DFT results

[HSE06 hybrid DFT] wurtzite AlN (P63mc), Ge on Al's site next to Mg on Al's site, charge -1, spin 1/2, about C1 symmetry, nucleus: Al with 4 N at 1.86 to 1.91 Å, 3.15 Å from the atom with the most spin (remark: this charge is never the stable one): ²⁷Al nuclear quadrupole coupling constant (NQCC) = 2.39 MHz, EFG asymmetry parameter η = 0.65, ∫(ρ↑ − ρ↓) dV over the atom's Voronoi cell = 0.009 electrons, PAW-sphere s spin population of the atom = 0.001 electrons, p-orbital spin population in the atom's PAW sphere = 0.002 electrons, d contribution to the site's PAW-sphere spin magnetisation = 0.002 electrons